GGA-PBEsol predicts that BaIr4Si4 (001) (I4/m, tetragonal) (6.1 Å film) has a work function of 4.50 eV.
r2SCAN meta-GGA predicts that LaMn2GeSi (100) (I4mm, tetragonal) (8.0 Å film) (remark: doubtful) has a work function of 3.94 eV.
HSE06 hybrid DFT gives a (110)-oriented film of GaSnBi (about 12 Å thick, with Zn for the outermost Ga) a work function of 4.14 eV.
BEEF-vdW predicts that the (001) surface of LuSn2 (Cmcm) (4.3 Å film) has a work function of 3.92 eV.
r2SCAN meta-GGA predicts that Sc2CuGa2 (010) (C2/m, monoclinic) (6.2 Å film) has a work function of 4.10 eV.
GGA-PBEsol gives MnPd4 (001) (I4/m, tetragonal) (7.8 Å film) (remark: not the ground state) a work function of 4.91 eV.
r2SCAN meta-GGA predicts that a (11-20)-oriented film of Ir2CoAl (about 8 Å thick, with Zn for the outermost Al) (remark: doubtful) has a work function of 4.66 eV.
r2SCAN meta-GGA predicts that Cu5In (100) (Cmmm, orthorhombic) (7.6 Å film) has a work function of 4.44 eV.
HSE06 hybrid DFT gives the (100) surface of SrAg2GaS4 (I-42m) (16.8 Å film) a work function of 6.45 eV.
HSE06 hybrid DFT predicts that Pd4P (001) (I41/a, tetragonal) (8.3 Å film) has a work function of 4.53 eV.
GGA-PBEsol gives orthorhombic CoSe2 (010) (8.6 Å film) a work function of 5.13 eV.
r2SCAN meta-GGA predicts that the (110) surface of Fr2Ni3Te4 (Fmmm) (11.4 Å film) has a work function of 3.17 eV.
r2SCAN meta-GGA predicts that BaAg2 (11-20) (P6/mmm, hexagonal) (14.4 Å film) has a work function of 2.90 eV.
r²SCAN+SOC predicts that Au2SnBi (11-20) (P-6m2, hexagonal) (8.9 Å film) has a work function of 4.40 eV.
r²SCAN+D3(BJ)-ATM gives NbVMo3 (001) (Cmcm, orthorhombic) (8.8 Å film) a work function of 4.50 eV.
HISS gives a (10-10)-oriented film of FePt2 (about 13 Å thick, with Ru for the outermost Fe) (remark: doubtful) a work function of 5.09 eV.
BEEF-vdW predicts that AgCu3 (11-20) (R-3m, rhombohedral) (4.0 Å film) has a work function of 4.46 eV.
GGA-PBEsol gives CaPdIn2 (001) (Cmcm, orthorhombic) (15.5 Å film) a work function of 4.09 eV.
GGA-PBEsol gives V4Pt5Au (101) (P4/mmm, tetragonal) (10.7 Å film) a work function of 4.60 eV.
GGA-PBEsol gives Ag3ZnIn8 (111) (Pm-3m, cubic) (3.8 Å film) a work function of 4.07 eV.
r2SCAN meta-GGA predicts that a (101)-oriented film of Nb5Al3 (about 11 Å thick, with Zr for the outermost Nb) has a work function of 3.80 eV.
BEEF-vdW predicts that Ti5WZn2 (100) (I4/mmm, tetragonal) (9.0 Å film) has a work function of 4.36 eV.
BLYP gives the (101) surface of Ca3La4 (I4/mmm) (11.1 Å film) a work function of 1.39 eV.
r2SCAN meta-GGA predicts that La5InSe4 (110) (I4/m, tetragonal) (13.7 Å film) has a work function of 2.33 eV.
r2SCAN meta-GGA predicts that a (100)-oriented film of BaAu4As2 (about 12 Å thick (on the ordered crystal's own axes), with Ag for the outermost Au) has a work function of 3.52 eV.
DFT-LDA predicts that a sheet of Cu2VS4 (P-42m) (1 layer) has a work function of 6.00 eV.
OFR2 gives Hf4MoGe3 (101) (I4/mcm, tetragonal) (11.7 Å film) a work function of 3.77 eV.
r²SCAN+rVV10 predicts that the (110) surface of Ti4MnRh3 (P4/mmm) (8.4 Å film) has a work function of 4.46 eV.
GGA-PBEsol gives Mg2Pd3Sn (10-10) (P-3m1, trigonal) (15.6 Å film) a work function of 3.83 eV.
DFT-LDA predicts that MgPtCuIn (110) (F-43m, cubic) (6.7 Å film) has a work function of 4.32 eV.
r²SCAN+SOC gives the (100) surface of Zr2TiN (Immm) (6.6 Å film) a work function of 2.88 eV.
rVV10 gives PtNiSb4 (110) (P2/m, monoclinic) (12.6 Å film) a work function of 4.77 eV.